DFT results

CaYPt$_{2}$ in Pmn2$_{1}$, no. 31 was studied in r2SCAN, where its electrons per atom (filled shells, Y 4d) equals 2.0, its band centre from the Fermi level (filled shells, Y 4d) equals -2.92 eV, its electrons per atom (filled shells, Pt 5d) equals 9.2 and its band centre from the Fermi level (filled shells, Pt 5d) equals -3.11 eV. iridium pentafluoride in C2/c, no. 15 was studied in r²SCAN+rVV10, where its electron effective mass equals 26.00 electron masses.